DFT results

first transition state in the aqueous oxidation of the Si-Si bond of SiHF2-SiH3 (a cluster model of silicon) by H2O2 with HCl, 3 further explicit waters, etchant at 1 mol/L, its parts already together, multistep oxidation; at this point: Si-O forms and H transfer by ωB97M-V/SMD//B3LYP-D4 -> Si-Si Wiberg bond order (bond to the leaving group) 0.91, central Si atomic charge (IAO) 1.30 e, charge of the departing Si atom in the intrinsic atomic orbital basis 0.31 e, Si-O Wiberg bond order (forming bond) 0.41
Sn solute at the hcp Ru (21$\bar{3}$1) twin boundary, sitting substitutionally on Ru positions, solute excess counted as 1.07 solute atoms per nm² by r2SCAN -> minimum Sn–Ru separation 2.59 Å, net Bader charge of the Sn solute atom 0.59 e, change in grain boundary normal expansion with respect to the clean boundary 0.06 Å